Within DFT (r2SCAN), W on Ru's site at the top of the slip by 1/3[-12-10] on (10-10) in Ru (space group P63/mmc) (remark: not checked against measurements; the reference site may not be converged) is found to have a segregation energy (on the site nearest the fault plane, negative if bound) of -0.230 eV.

Within PBEsol on r2SCAN geometries, manganese on the titanium sublattice at the (001) stacking fault in titanium disilicide (TiSi2) (space group Fddd) (with a shift of 1/4[110], axes b < a < c) (remark: not checked against measurements; this method finds another magnetic state) is found to have a segregation energy (on the site nearest the fault plane, negative if bound) of -0.051 eV and a segregation energy (on the lowest site near the fault, negative if bound) of -0.085 eV.

Within HSE06 on r2SCAN geometries, interstitial hydrogen at a coherent (111) twin boundary in indium arsenide (InAs) (space group F-43m) (a rotation twin, charge +1) (remark: not checked against measurements) is found to have a segregation energy (on the lowest site in the fault, negative if bound, from the side of the polar fault on which the guest's energy is lower) of -0.023 eV.

Within RPBE on r2SCAN geometries, Sc_Al at the (110) APB in ruthenium aluminide (RuAl) (space group Pm-3m) (with a shift of 1/2[1-11], after sliding sideways from the ideal structure) (remark: not checked against measurements) is found to have a segregation energy (on the site nearest the fault plane, negative if bound) of -0.296 eV.

Within HSE06 on r2SCAN geometries (VASP), Zn on Ga's site at the intrinsic stacking fault on (111) in GaP (space group F-43m) (charge -1) (remark: not checked against measurements; uncertain by about 0.005 eV from the potential step across the fault) is found to have a segregation energy (on the site nearest the fault plane, negative if bound, from the side of the polar fault on which the guest's energy is lower) of 0.002 eV and a segregation energy (on the lowest site near the fault, negative if bound, from the side of the polar fault on which the guest's energy is lower) of -0.004 eV.

Cd replacing Au at the coherent twin interface with (111) twin plane in gold (Au) (space group Fm-3m) was studied in PBEsol on rescaled r2SCAN geometries (VASP) (remark: not checked against measurements), where its segregation energy (on the site nearest the fault plane, negative if bound) equals -0.029 eV.

Substitutional P on the Si site at the (4,2) single Shockley stacking fault on the (0001) plane in silicon carbide (SiC) (space group P6_3mc) (6H polytype, Zhdanov numbers counted towards the Si face, charge +1) was studied in HSE06 on r2SCAN geometries (remark: not checked against measurements), where its segregation energy (on the site nearest the fault plane, negative if bound, from the side of the polar fault on which the guest's energy is lower) equals 0.062 eV and its segregation energy (on the lowest site near the fault, negative if bound, from the side of the polar fault on which the guest's energy is lower) equals 0.016 eV.

Within PBEsol on rescaled r2SCAN geometries (VASP), Sc on C's site at the intrinsic stacking fault on (111) in C (space group Fd-3m) (charge -1) (remark: not checked against measurements) is found to have a segregation energy (on the site nearest the fault plane, negative if bound) of -0.937 eV.

Interstitial Pd at the extrinsic stacking fault on (111) in Ge (space group Fd-3m) (charge 0) was studied in HSE06 on r2SCAN geometries (VASP) (remark: not checked against measurements), where its segregation energy (on the lowest site in or beside the fault, negative if bound) equals -0.087 eV.

Te replacing Si at the coherent twin interface with (111) twin plane in silicon (Si) (space group Fd-3m) (charge 0) was studied in PBEsol on rescaled r2SCAN geometries (VASP) (remark: not checked against measurements), where its segregation energy (on the site nearest the fault plane, negative if bound) equals 0.004 eV and its segregation energy (on the lowest site near the fault, negative if bound) equals -0.108 eV.

Within PBEsol on r2SCAN geometries, W_Rh at the (111) intrinsic stacking fault in rhodium (Rh) (space group Fm-3m) (remark: not checked against measurements) is found to have a segregation energy (on the site nearest the fault plane, negative if bound) of -0.157 eV.

Within rev-vdW-DF2, the Ti_Si defect 0.6 Å beneath the Ni-terminated (100) surface of δ-Ni2Si (axes b < a < c) (remark: this method missed its lab check on pure metals) is found to have a segregation energy (from the like site 3.5 Å deep, negative if this site is favored) of 0.25 eV.

Within PBEsol on r2SCAN geometries, substitutional Mo on the Ti site at the coherent (111) twin boundary with the mirror plane on the cation layer in titanium nitride (TiN) (space group Fm-3m) (remark: not checked against measurements; the reference site may not be converged) is found to have a segregation energy (on the site nearest the fault plane, negative if bound) of -0.481 eV.

Indium replacing aluminum at the prismatic stacking fault on the (11-20) plane in aluminum nitride (AlN) (space group P6_3mc) (with a shift of 1/2[1-101], charge 0) was studied in DFT (r2SCAN) (remark: not checked against measurements), where its segregation energy (on the site nearest the fault plane, negative if bound) equals -0.249 eV.

The Se vacancy at the intrinsic stacking fault on (111) in ZnSe (space group F-43m) (charge 0) was studied in HSE06 on r2SCAN geometries (remark: not checked against measurements), where its segregation energy (on the site nearest the fault plane, negative if bound) equals -0.005 eV and its segregation energy (on the lowest site near the fault, negative if bound) equals -0.073 eV.

The O vacancy at the prismatic stacking fault on (11-20) in ZnO (space group P63mc) (with a shift of 1/2[1-101], charge 0) was studied in PBEsol on r2SCAN geometries (remark: not checked against measurements), where its segregation energy (on the site nearest the fault plane, negative if bound) equals -0.034 eV and its segregation energy (on the lowest site near the fault, negative if bound) equals -0.100 eV.